formula & space group & system & method & result \\
\hline
Ba$_2$Au$_4$GaGe$_3$ & P$\bar{4}$m2, #115 & - & GGA-PBEsol & volume 22.0 Å^3/atom \\
ZrPdGa & P6$_3$/mmc, #194 & - & r2SCAN meta-GGA & volume 17.0 Å^3/atom \\
RhNi2Pt2 & C2/m & - & PBEsol+SOC & total magnetic moment per atom 0.40 μB per atom \\
PdSeBr & C2/m, #12 & on the lattice of PdSBr & HSE06 hybrid DFT & calculated band gap 1.35 eV \\
HfTiNbSn & P4mm, #99 & -0.8% biaxial strain in the (001) plane & r2SCAN meta-GGA & lattice parameter along the a axis 3.487 Å; c 6.366 Å; ρ 9.398 g/cc; average distance from each atom to its closest neighbor 2.890 Å; min. Sn–1NN distance 2.934 Å; distance from Sn to its farthest first-shell neighbor 3.487 Å \\
Y$_2$PdGe$_6$ & Amm2, #38 & - & SevenNet-l3i5 (machine-learned potential) & volume 20.4 Å^3/atom \\
C$_{34}$H$_{16}$ & P2$_1$/c, #14 & -1.5% biaxial strain in the (001) plane & SCC-DFTB+LJ (tight binding) & average electron effective mass 6.68 m₀ \\
Cu4PbSiS4Se2 & Cm & -2.4% biaxial strain in the (001) plane & SevenNet-0 (machine-learned potential) & volume 20.3 Å^3/atom \\